enargite-type copper thiophosphate by DFT-r2SCAN => S release energy relative to solid S 0.65 eV per S atom, first-step mass loss due to S release 30.5 %
hexagonal Ta2ZrB6 (P6/mmm, #191), (10-13) surface by DFT-r2SCAN => electron work function 4.32 eV
orthorhombic AlIn2N3 (Cmc2_1, #36) by derived from G₀W₀@HSE06 => one-shot GW bandgap correction ΔEg on top of HSE06 0.46 eV
orthorhombic RhTiAs (Pnma, #62), (013) surface by DFT-r2SCAN => electron work function 4.19 eV
rhombohedral In2Zn3Te6 (R3, #146) by HSEsol => calculated Eg^dir 1.55 eV, mass per unit volume 5.79 g/cm^3, formation energy with respect to competing phases 18 meV/atom
rhombohedral Al3Se (R-3m, #166) by DFT-r2SCAN => net magnetic moment μ 0.00 Bohr magnetons per atom
cubic Ca3SbP (Pm-3m, #221) by r2SCAN+rVV10 => formation enthalpy -1.17 eV per atom
hexagonal Sn6Mn6Mg (P6/mmm, #191) by DFT-r2SCAN => bulk elastic modulus 63 GPa